Crystal & Symmetry & System & Method & Remark & Work function [eV] \\
\hline
SrRuGa & P4/nmm & (101) surface, 11.3 Å film & GGA-PBEsol & - & 3.82 \\
Ag4Al3 & R-3m & (11-20) surface, 5.8 Å film & GGA-PBEsol & - & 4.22 \\
AgCuAl4 & P3m1 & (11-20) surface, 5.7 Å film & r²SCAN & doubtful: the cells may differ in a second way, such as a distortion that only some of them made, so their differences needn't come from the stated change & 4.33 \\
Ir1 Ta1 Ti2 & - & (110)-oriented slab, approximately 9 Å thick, with Co on the outermost Ir sites & r²SCAN & - & 4.21 \\
Ag1 Pt4(0001) & R$\bar{3}$m & slab thickness = 11.6 Å & GGA-PBEsol & - & 5.92 \\
Co1 Rh1 Ti4(101) & P4/mmm & slab thickness = 11.4 Å & GGA-PBEsol & doubtful: the cell isn't fully relaxed & 3.31 \\
In2 Sc3 Se6 & - & (010)-oriented slab, thickness ≈ 12 Å, indices referred to the ordered cell & vdW-DF3-opt2 & - & 5.20 \\
C1 N2 Nb1 Ti2(001) & I4/mmm & slab thickness = 12.8 Å & r²SCAN & - & 2.99 \\
C1 Te1 Y3(110) & Cmcm & slab thickness = 14.6 Å & r²SCAN & - & 2.96 \\
As4 W5 & - & (110)-oriented slab, around 14 Å in thickness & mBEEF & - & 4.29 \\
Mo2 Nb1 W3(010) & Imma & slab thickness = 9.5 Å & optB88-vdW & - & 4.42 \\
Al1 Mo2 Ti1(110) & F$\bar{4}$3m & slab thickness = 4.4 Å & r²SCAN+rVV10 & - & 4.61 \\
Nb2In5 & - & (100) film, about 10 Å thick & GGA-PBEsol & - & 4.25 \\
Au1 Ta1 W1 & - & (100)-oriented slab, around 8 Å in thickness & r²SCAN & - & 4.26 \\
Hf1 Mo4 Ta5(110) & P4/mmm & slab thickness = 4.5 Å & r²SCAN+rVV10 & - & 4.55 \\
NbCuSn & Pnma & (001) surface, 11.8 Å film & r²SCAN+SOC & - & 4.16 \\
Br5 Cl1 La4(010) & C2/m & slab thickness = 8.0 Å & HSE & doubtful: this k-mesh is coarse for a metal & 2.60 \\
In2 N1 Y6(111) & Fm$\bar{3}$m & slab thickness = 5.5 Å & r²SCAN+D3(BJ)-ATM & - & 3.71 \\
Bi1 C3 Ti4(11$\bar{2}$0) & R$\bar{3}$m & slab thickness = 6.3 Å & r²SCAN & - & 3.62 \\
Au1 Ga1(11$\bar{2}$0) & P6$_3$/mmc & slab thickness = 3.8 Å & GGA-PBEsol & - & 4.74 \\
CaZr5N6 & C2/m & (010) surface, 9.7 Å film & LDA & - & 2.77 \\
Co1 Ge2 Nb1(100) & P4/nmm & slab thickness = 9.2 Å & GGA-PBEsol & - & 4.49 \\
Ca2In2Bi3 & - & (001) film, about 10 Å thick ({0001} on the underlying hexagonal axes), with Cd for the outermost In & GGA-PBEsol & - & 4.83 \\
V2WRh & P4/mmm & (110) surface, 6.4 Å film & vdW-DF2 & - & 4.94 \\
Ru1 Sc4 Zn1(101) & P4/mmm & slab thickness = 12.4 Å & optB88-vdW & - & 2.32 \\
Au1 Si2 Sr1 Zn1(100) & I$\bar{4}$m2 & slab thickness = 8.5 Å & r²SCAN+SOC & - & 3.62 \\
Au1 Cu2 Mg1(100) & I4/mmm & slab thickness = 5.8 Å & r²SCAN+SOC & doubtful: the k-mesh, or the interpolation on it, may be too coarse & 4.23 \\
Ca2 Ge1 Si1 Zn2(11$\bar{2}$0) & P$\bar{6}$m2 & slab thickness = 6.3 Å & r²SCAN & - & 4.13 \\
Ag2 Ba4 N1 & - & (010)-oriented slab, thickness ≈ 12 Å, indices referred to the ordered cell, Pb substituted for the outermost Ba & GAM & - & 2.91 \\
Co2 Nb1 Te3 & P2$_1$/m & atomically thin sheet, N = 2 layers & HSE & doubtful & 4.37 \\
Nb2 Pd1 S6 & C2/m & atomically thin sheet, 1L nanosheet & r²SCAN+D3(BJ) & - & 5.73 \\
Y3CuZn2 & P4/mmm & (101) surface, 6.6 Å film & r²SCAN+D3(BJ)-ATM & - & 3.69 \\